F3Sb [Pnma] by the Bethe-Salpeter equation (on r2SCAN's bands) => binding energy of the lowest singlet exciton by the Bethe-Salpeter equation 1.142 eV, height of the first bright exciton above the lowest singlet 225 meV, total oscillator strength of the first bright exciton 9.86 per nm³, best-polarised oscillator strength of the first bright exciton 29.6 per nm³, height of the lowest singlet exciton above the lowest triplet 1162.1 meV
K2Ge3O7 [P-421m], gap: G0W0 by the Bethe-Salpeter equation (on r2SCAN's bands) => binding energy of the lowest singlet exciton by the Bethe-Salpeter equation 1.012 eV, height of the first bright exciton above the lowest singlet 0.000 meV, separation of the lowest singlet from the first that isn't dark 0.000 meV, total oscillator strength of the first bright exciton 0.41 per nm³, best-polarised oscillator strength of the first bright exciton 0.6 per nm³, height of the lowest singlet exciton above the lowest triplet 262.4 meV
K4H3(OH) [Cm] by the Bethe-Salpeter equation (on r2SCAN's bands) => binding energy of the lowest singlet exciton by the Bethe-Salpeter equation 1.339 eV, height of the first bright exciton above the lowest singlet 0.000 meV, total oscillator strength of the first bright exciton 3.20 per nm³, best-polarised oscillator strength of the first bright exciton 9.6 per nm³, height of the lowest singlet exciton above the lowest triplet 474.3 meV
Cl3In [P6_3/mmc] by the Bethe-Salpeter equation (on r2SCAN's bands) => binding energy of the lowest singlet exciton by the Bethe-Salpeter equation 1.678 eV, height of the first bright exciton above the lowest singlet 987 meV, total oscillator strength of the first bright exciton 0.53 per nm³, best-polarised oscillator strength of the first bright exciton 0.8 per nm³, height of the lowest singlet exciton above the lowest triplet 145.5 meV
GaHf2NbO8 [I-4], gap: G0W0 by the Bethe-Salpeter equation (on r2SCAN's bands) => binding energy of the lowest singlet exciton by the Bethe-Salpeter equation 0.715 eV, height of the first bright exciton above the lowest singlet 0.000 meV, separation of the lowest singlet from the first that isn't dark 0.000 meV, total oscillator strength of the first bright exciton 0.48 per nm³, best-polarised oscillator strength of the first bright exciton 0.7 per nm³, height of the lowest singlet exciton above the lowest triplet 222.5 meV
Ba8Ti3SiS16 [Pm], gap: HSE06 by the Bethe-Salpeter equation (on r2SCAN's bands) => binding energy of the lowest singlet exciton by the Bethe-Salpeter equation 0.559 eV, height of the first bright exciton above the lowest singlet 24 meV, separation of the lowest singlet from the first that isn't dark 0.000 meV, total oscillator strength of the first bright exciton 0.14 per nm³, best-polarised oscillator strength of the first bright exciton 0.4 per nm³, height of the lowest singlet exciton above the lowest triplet 179.3 meV
F2Sn [C2/c] by the Bethe-Salpeter equation (on r2SCAN's bands) => binding energy of the lowest singlet exciton by the Bethe-Salpeter equation 0.731 eV, height of the first bright exciton above the lowest singlet 0.000 meV, separation of the lowest singlet from the first that isn't dark 0.000 meV, total oscillator strength of the first bright exciton 5.78 per nm³, best-polarised oscillator strength of the first bright exciton 17.4 per nm³, height of the lowest singlet exciton above the lowest triplet 855.6 meV
Y3Cl7 [P3m1] by the Bethe-Salpeter equation (on r2SCAN's bands) => binding energy of the lowest singlet exciton by the Bethe-Salpeter equation 1.376 eV, height of the first bright exciton above the lowest singlet 0.000 meV, total oscillator strength of the first bright exciton 0.17 per nm³, best-polarised oscillator strength of the first bright exciton 0.3 per nm³, height of the lowest singlet exciton above the lowest triplet 540.8 meV
B2Li2O6Si [Fdd2], gap: G0W0 by the Bethe-Salpeter equation (on r2SCAN's bands) => binding energy of the lowest singlet exciton by the Bethe-Salpeter equation 1.053 eV, height of the first bright exciton above the lowest singlet 0.000 meV, separation of the lowest singlet from the first that isn't dark 0.000 meV, total oscillator strength of the first bright exciton 0.12 per nm³, best-polarised oscillator strength of the first bright exciton 0.4 per nm³, height of the lowest singlet exciton above the lowest triplet 139.7 meV
Ba2CaMoO6 [Fm-3m] by the Bethe-Salpeter equation (on r2SCAN's bands) => binding energy of the lowest singlet exciton by the Bethe-Salpeter equation 0.976 eV, height of the first bright exciton above the lowest singlet 540 meV, total oscillator strength of the first bright exciton 1.20 per nm³, height of the lowest singlet exciton above the lowest triplet 336.2 meV
ClCsF3KSn [Pnma] by the Bethe-Salpeter equation (on r2SCAN's bands) => binding energy of the lowest singlet exciton by the Bethe-Salpeter equation 1.277 eV, height of the first bright exciton above the lowest singlet 7 meV, separation of the lowest singlet from the first that isn't dark 7 meV, total oscillator strength of the first bright exciton 1.99 per nm³, best-polarised oscillator strength of the first bright exciton 6.0 per nm³, height of the lowest singlet exciton above the lowest triplet 669.4 meV
NaCl-type OSr by the Bethe-Salpeter equation (on r2SCAN's bands) => binding energy of the lowest singlet exciton by the Bethe-Salpeter equation 0.517 eV, height of the first bright exciton above the lowest singlet 8 meV, total oscillator strength of the first bright exciton 4.33 per nm³, height of the lowest singlet exciton above the lowest triplet 45.8 meV
orthorhombic S2Si, gap: G0W0 by the Bethe-Salpeter equation (on r2SCAN's bands) => binding energy of the lowest singlet exciton by the Bethe-Salpeter equation 0.982 eV, height of the first bright exciton above the lowest singlet 844 meV, separation of the lowest singlet from the first that isn't dark 831 meV, total oscillator strength of the first bright exciton 0.22 per nm³, best-polarised oscillator strength of the first bright exciton 0.7 per nm³, height of the lowest singlet exciton above the lowest triplet 222.0 meV
BrCsF6 [R-3] by the Bethe-Salpeter equation (on r2SCAN's bands) => binding energy of the lowest singlet exciton by the Bethe-Salpeter equation 2.535 eV, height of the first bright exciton above the lowest singlet 0.000 meV, separation of the lowest singlet from the first that isn't dark 0.000 meV, total oscillator strength of the first bright exciton 1.08 per nm³, best-polarised oscillator strength of the first bright exciton 1.6 per nm³, height of the lowest singlet exciton above the lowest triplet 1781.7 meV
C2PdRb2 [Pbcn] by the Bethe-Salpeter equation (on r2SCAN's bands) => binding energy of the lowest singlet exciton by the Bethe-Salpeter equation 0.580 eV, height of the first bright exciton above the lowest singlet 0.000 meV, separation of the lowest singlet from the first that isn't dark 0.000 meV, height of the lowest singlet exciton above the lowest triplet 168.3 meV
alpha-MoO3·H2O by the Bethe-Salpeter equation (on r2SCAN's bands) => binding energy of the lowest singlet exciton by the Bethe-Salpeter equation 1.964 eV, height of the first bright exciton above the lowest singlet 963 meV, separation of the lowest singlet from the first that isn't dark 112 meV, height of the lowest singlet exciton above the lowest triplet 266.0 meV